DFT (r2SCAN) run on CuGe₄Zr₂ in Cmcm finished: K_0 = 122 GPa
DFT (r2SCAN) run on wilkmanite (Ni3Se4) in C2/m finished: K_0 = 82 GPa
r2SCAN+U run on Mg₆NiO₈ in Fm-3m finished: K_0 = 155 GPa
DFT (r2SCAN) run on ferroelectric LiO₃Ta finished: K_0 = 134 GPa [measured: bulk modulus = 126.36 GPa (trigonal, 298 K, Hill average of measured adiabatic single-crystal elastic constants)]
r2SCAN+rVV10 run on BiInTe in P3m1 finished: K_0 = 25 GPa
DFT-PBEsol run on Hf3GaO in Cmcm finished: K_0 = 167 GPa
DFT (r2SCAN) run on Cl₆MnRb₂ in Fm-3m finished: K_0 = 15 GPa
DFT (r2SCAN) run on CuOSTb in P4/nmm finished: K_0 = 101 GPa
DFT (r2SCAN) run on AlPd₆V in P4/mmm finished: K_0 = 185 GPa
r2SCAN+rVV10 run on Cu₂Se₄SiZn in I-42m finished: K_0 = 75 GPa
DFT (r2SCAN) run on ZrTiZn2 in Fm-3m finished: K_0 = 112 GPa
DFT (r2SCAN) run on As₅Sc₆Te in C2/m finished: K_0 = 88 GPa